Q: What does r2SCAN0 give for NdTaO4 (neodymium orthotantalate) in C2/c (remark: 4f levels left out)?
A: The calculated E_gap is 6.8 eV.

Q: What does r2SCAN give for Mn4Po3Se in I-42m?
A: The magnetic moment per atom is 0.0 μB per atom.

Q: What does r2SCAN give for NaCuZnIn2Te5 in P212121?
A: The bulk modulus B_0 is 32 GPa.

Q: What does r2SCAN give for Sr2Ru3O8 in C2/m?
A: The enthalpy of formation is -1.8 eV/atom.

Q: What does r2SCAN+rVV10 give for the (0001) surface of CsRbPt in P63/mmc?
A: The surface energy γ is 0.3 J/m².

Q: What does r2SCAN give for K3InS3 in C2/m?
A: The bulk modulus B_0 is 22 GPa.

Task: estimate the r2SCAN result for Rh8In4Ga4H in P4/mmm (non-spin-polarized).
Answer: calculated E_gap 0.0 eV

Task: estimate the r2SCAN+rVV10 result for Ca3Zn2As2Se2(10-17) in R-3m.
Answer: E_vac − E_VBM 4.1 eV